C12H16AgBF4N4O2 (P-4) was studied in r2SCAN+rVV10, where its η of the EFG at F equals 0.00.
Within r2SCAN+U, K2FeP2O6 (C2/m) is found to have an effective mass of electrons along the crystallographic b axis of 9.3 mₑ and an electron mass 2° off the a-axis of 36 mₑ.
brownmillerite dicalcium ferrite was studied in HSE06 hybrid DFT, where its calculated minimum direct energy gap equals 3.35 eV.
Y4AuZn2Al (R-3m) was studied in r2SCAN meta-GGA, where its electronic density of states N(E$_F$) with SO coupling equals 0.57 per eV per atom.
rhombohedral GaNi$_8$Y$_3$ (R3m) was studied in r2SCAN meta-GGA, where its imaginary part of the interband dielectric function at 0.5 eV equals 71, its imaginary part of the interband dielectric function at 0.75 eV equals 51, its imaginary part of the interband dielectric function at 1 eV equals 44, its imaginary part of the interband dielectric function at 1.25 eV equals 38, its imaginary part of the interband dielectric function at 1.5 eV equals 30 and its imaginary part of the interband dielectric function at 2 eV equals 22.
Within r2SCAN meta-GGA, La2RuAl3 (R-3m) is found to have an average Bader volume per La atom of 22.1 Å^3, an average Bader volume per Ru atom of 26.3 Å^3 and an average Bader volume per Al atom of 18.2 Å^3.
BaPd2Ga2 (C2/c) was studied in r2SCAN meta-GGA, where its E$_f$ equals -0.72 eV atom⁻¹.
Within r2SCAN meta-GGA, orthorhombic Tl$_5$Ba$_6$ (Immm) is found to have a V/N of 42.2 Å³/atom.
Within r2SCAN meta-GGA, rhombohedral AuHf$_4$C$_2$N (R$\bar{3}$m) is found to have a V/N of 14.2 Å³/atom.
tetragonal Al$_8$Ni$_4$Hf (I4/mmm) was studied in r2SCAN meta-GGA, where its lightness in the CIE L*a*b* color space equals 78, its CIELAB a* equals 0.00, its colour coordinate b* equals 5 and its C* equals 5.
tetragonal AuRhMg$_2$ (P4/mmm) was studied in r2SCAN meta-GGA, where its calculated energy gap including spin-orbit interaction equals 0.00 eV.
ZnMn3(P2O7)2 (P21/c) was studied in r2SCAN+U, where its E$_f$ equals -2.35 eV atom⁻¹.
Within r2SCAN+rVV10, rhombohedral Ho$_2$GeI$_2$ (R$\bar{3}$m) is found to have a n(Ho 5d) per atom summed over filled states of 1.9, a n(Ge 4s) per atom summed over filled states of 1.3, a normalized first moment of the occupied Ge 4s projected density of states about the VBM of -7.71 eV, a n(Ge 4p) per atom summed over filled states of 3.3, a normalized first moment of the occupied Ge 4p projected density of states about the VBM of -1.22 eV and a n(I 5p) per atom summed over filled states of 5.2.
Rb3K2AuSb2 (R-3m) was studied in r2SCAN+rVV10, where its in-plane (ab) hole effective mass equals 3.2 mₑ and its effective hole mass along the crystallographic c axis equals 1.1 mₑ.
Within r2SCAN with spin–orbit coupling, tetragonal ordered SrTe$_{0.2}$Se$_{0.8}$ (I4/m) is found to have a valence-band spin-orbit splitting Δ$_{SO}$ of 0.53 eV, a VB spin splitting of 0.00 meV, a k-linear spin-splitting coefficient of the valence band of 0.00 eV Å, a conduction-band spin splitting of 0.00 meV and a CB spin-splitting coefficient α of 0.00 eV Å.
hexagonal AlPt$_2$La (P6$_3$/mmc) was studied in r2SCAN meta-GGA, where its first-neighbor distance r(Pt–Al) equals 2.60 angstrom and its first-neighbor distance r(La–Pt) equals 3.14 angstrom.
Ba3Mg4Zn4 (Immm) was studied in r2SCAN meta-GGA, where its zz component of the Mg electric-field-gradient tensor in its principal axis system equals -0.63 ×10²¹ V/m², its η of the EFG at Mg equals 0.19, its magnitude of C$_Q$(Mg) equals 3.04 MHz and its highest nuclear quadrupole resonance frequency of magnesium equals 0.906 MHz.
hexagonal Ir$_3$ZrCa$_2$ (P6$_3$/mmc) was studied in r2SCAN meta-GGA, where its unscreened intraband plasma energy equals 3.75 eV, its smallest eigenvalue of the unscreened plasma frequency tensor equals 3.66 eV, its position of the lowest plasmon resonance equals 12.31 eV, its plasmonic figure of merit −ε′/ε″ at 633 nm equals 0.05, its solar absorptance α$_s$ (opaque) equals 43 % and its T$_{vis}$ of a 10 nm film equals 25 %.
Within r2SCAN meta-GGA, Ir3Sn7 (Im-3m) is found to have a lightness in the CIE L*a*b* color space of 78, a CIELAB a* of -3, a colour coordinate b* of -1 and a C* of 3.
monoclinic Au$_3$CaBa$_5$ (P2/m) was studied in r2SCAN meta-GGA, where its bare plasma frequency ω$_{pl}$ equals 1.87 eV, its √⟨v_F²⟩ equals 2.86 ×10⁵ m/s, its bulk resistivity × electron mean free path equals 43.3 ×10⁻¹⁶ Ω m², its ω$_p$,min equals 1.50 eV, its largest intraband plasma frequency equals 2.10 eV and its ρλ product along the best axis equals 36.0 ×10⁻¹⁶ Ω m².
Within r2SCAN meta-GGA, orthorhombic Ag$_2$Mg (Cmcm) is found to have an average partial charge on magnesium by Bader partitioning of 1.56 e and an average partial charge on silver by Bader partitioning of -0.78 e.
Zr4Ru2Rh (R-3m) was studied in r2SCAN meta-GGA, where its Zr 4d partial density of states at the Fermi level per eV per Zr atom equals 0.49, its Ru 4d partial density of states at the Fermi level per eV per Ru atom equals 0.23 and its Rh 4d partial density of states at the Fermi level per eV per Rh atom equals 0.14.
Within r2SCAN meta-GGA, orthorhombic RuTiSb (Pnma) is found to have an imaginary part of the interband dielectric function at 0.5 eV of 20, an imaginary part of the interband dielectric function at 0.75 eV of 21, an imaginary part of the interband dielectric function at 1 eV of 28, an imaginary part of the interband dielectric function at 1.25 eV of 28, an imaginary part of the interband dielectric function at 1.5 eV of 25 and an imaginary part of the interband dielectric function at 2 eV of 25.
Within r2SCAN+U, Rb2AgFeF6 (Fm-3m) is found to have a η of the EFG at F of 0.00.
tetragonal GaCu$_4$La$_2$Ge$_3$ (P$\bar{4}$m2) was studied in r2SCAN meta-GGA, where its magnitude of C$_Q$(Ga) equals 36.4 MHz and its highest nuclear quadrupole resonance frequency of gallium equals 18.2 MHz.
Fe6CN (R-3) was studied in r2SCAN meta-GGA, where its E$_f$ equals 0.09 eV atom⁻¹.
triclinic Al$_4$Sr$_3$O$_9$ (P$\bar{1}$) was studied in r2SCAN meta-GGA, where its elastic stiffness constant C$_{45}$ equals 0.6 GPa, its elastic stiffness constant C$_{46}$ equals 0.0 GPa and its elastic stiffness constant C$_{56}$ equals 10.8 GPa.
triclinic NaSb$_5$O$_8$ (P$\bar{1}$) was studied in r2SCAN meta-GGA, where its average partial charge on sodium by Bader partitioning equals 0.90 e, its average partial charge on antimony by Bader partitioning equals 1.91 e and its average partial charge on oxygen by Bader partitioning equals -1.31 e.
Y3IrAl3GeSi (P-6) was studied in r2SCAN meta-GGA, where its average Bader volume per Y atom equals 15.5 Å^3, its average Bader volume per Ir atom equals 37.8 Å^3, its average Bader volume per Al atom equals 10.3 Å^3, its average Bader volume per Ge atom equals 30.3 Å^3 and its average Bader volume per Si atom equals 30.4 Å^3.
monoclinic BiCa$_4$SbI$_2$ (P2/m) was studied in r2SCAN+rVV10, where its electron band mass equals 0.42 mₑ.
Within HSE06 hybrid DFT, triclinic V$_3$Rb$_2$CsF$_{12}$ (P$\bar{1}$) is found to have a calculated minimum direct energy gap of 3.33 eV.
Within r2SCAN meta-GGA, monoclinic Gd$_3$Al$_4$CmO$_{12}$ (Pm) is found to have an average partial charge on gadolinium by Bader partitioning of 2.16 e, an average partial charge on aluminum by Bader partitioning of 2.59 e, a mean net atomic charge of curium from Bader analysis of 2.11 e and an average partial charge on oxygen by Bader partitioning of -1.58 e.